HCOO on Cp-precovered Mo(110) (2.3 Cp/nm²) (1.75 nm² surface supercell) was studied in rev-vdW-DF2, where its sum of net atomic Bader charges over the adsorbate equals -1.34 e, its work function change upon adsorption, ΔΦ equals 0.12 eV and its highest adsorbate normal-mode frequency (harmonic approximation) equals 2957 cm^-1.
Within r²SCAN+rVV10, atomic F adsorbed on InP(100)-(2×2), ending in P dimers with one H each (coverage of 0.72 × 10¹⁴ cm⁻²) (remark: a bond of the surface opens) is found to have an adsorbate charge state from Bader charge analysis (net charge, electron gain negative) of -0.80 e, a VL shift upon adsorption of 0.18 eV and a magnitude of the net Hirshfeld spin moment on the adsorbate of 0.03 μ_B.
GaMe3 adsorbed on fluorinated monoclinic HfO2(-111), with 18.3 F per nm² (molecular adsorption, coverage 0.76 nm⁻²) was studied in r²SCAN+rVV10 (remark: the surface is metastable, as it has a lower form), where its adsorbate charge state from Bader charge analysis (net charge, electron gain negative) equals 0.03 e and its VL shift upon adsorption equals 0.06 eV.
Within rev-vdW-DF2, CHCCHC(C)CHC adsorbed on Ru(10-11) is found to have a sum of net atomic Bader charges over the adsorbate of -1.75 e, an adsorption-induced work function change at a coverage of one adsorbate per 0.93 nm² of -0.71 eV and a highest adsorbate normal-mode frequency (harmonic approximation) of 3043 cm^-1.
Within rev-vdW-DF2, atomic I adsorbed on Si-terminated Mo3Si(110) precovered with 8.9 Si per nm² (1.35 nm² cell) is found to have a sum of net atomic Bader charges over the adsorbate of -0.42 e, a work function change upon adsorption, ΔΦ of 0.02 eV and a highest adsorbate normal-mode frequency (harmonic approximation) of 134 cm^-1.
Within rev-vdW-DF2, SiClCH3 adsorbed on Si-terminated MnP-type RhSi(011) (axes b < a < c) (remark: some starts fell apart, so it may be short-lived) is found to have a sum of net atomic Bader charges over the adsorbate of 0.45 e, an adsorption-induced work function change at a coverage of one adsorbate per 1.58 nm² of -0.11 eV and a highest adsorbate normal-mode frequency (harmonic approximation) of 3011 cm^-1.
Within rev-vdW-DF2, Ni(cyclo[CCHCHCHCH])(NO) adsorbed on Si-terminated NiSi2(111) is found to have a sum of net atomic Bader charges over the adsorbate of -2.24 e, an adsorption-induced work function change at a coverage of one adsorbate per 1.15 nm² of -0.19 eV and a highest adsorbate normal-mode frequency (harmonic approximation) of 3152 cm^-1.
c-CH2CH2CHCHCH on NiSi(111) with mixed Ni/Si termination was studied in rev-vdW-DF2, where its sum of net atomic Bader charges over the adsorbate equals -1.72 e, its adsorption-induced work function change at a coverage of one adsorbate per 1.16 nm² equals -0.50 eV and its highest adsorbate normal-mode frequency (harmonic approximation) equals 2982 cm^-1.